Simulation summary

Within RPBE//rev-vdW-DF2, the surface reaction C2H2* + O* ⟶ CHC* + OH* on the Ir(100) slab is found to have a barrier height from the separately adsorbed reactants of 1.39 eV.

the reaction Rh(EtCp)(cod)* + O* → Rh(cyclo[CCH2CH2CHCHCH2CH2CH])(EtCp)* + OH* on Rh(100) (cod: 1,5-cyclooctadiene) was studied in optB88-vdW//rev-vdW-DF2 (remark: the same calculation in rev-vdW-DF2 missed its lab check; an adsorbed state has a lower form, perhaps behind a barrier), where its barrier height from the separately adsorbed reactants equals 1.07 eV.